Simulation summary

Crystal	Space group	System	measured	Theory	Remark	Formation energy [eV per atom]
Sn2BiTaO6	R-3	-	-	LAK	-	-1.91
SrMg₂F₆	#164	-	-	revPBE+D3(BJ)	-	-3.48
Hf₂InC MAX phase	-	-	-	WC	-	-0.80
MoNiSi	#216	-	-	DFT (PBE)	-	0.01
alpha-GaPO₄	#152	-	formation enthalpy = -1413 kJ/mol (trigonal)	DFT (LDA)	doubtful: it includes the strain energy of another functional's geometry	-2.31
SiHfCN	#123	-	-	DFT (PBE)	-	-0.41
HfSi5Ge5C	Cm	-	-	PET-OMAD-S (machine-learned potential)	-	0.06
GeSiO₄	#164	-	-	SevenNet-0 (machine-learned potential)	-	-2.16
Hg₃ZnSSe₃	#160	-	-	revTPSS	doubtful: it includes the strain energy of another functional's geometry	-0.25
CsCl-type RuSi	#221	-	RuSi (phase not stated): formation enthalpy = -84.5 kJ/mol (298 K)	SCAN	-	-0.73
Cd₄SSe₂Te	#156	-	-	DFT (r2SCAN)	-	-0.70
4H-SiC	-	initial space group P63mc, form 2	formation enthalpy = -66.6 kJ/mol (4H)	rev-vdW-DF2	-	-0.29
ZnSnO₂	#129	-	-	DFT (LDA)	-	-1.30
HfZrTa2Te8	P2/m	-	-	PET-OMAD-S (machine-learned potential)	doubtful: it includes the strain energy of another functional's geometry	-0.58
SnSi₃O₈	#5	-	-	DFT (PBEsol)	-	-2.41
Lu2FeO4	Cmce	-	-	PBE+U	-	-3.15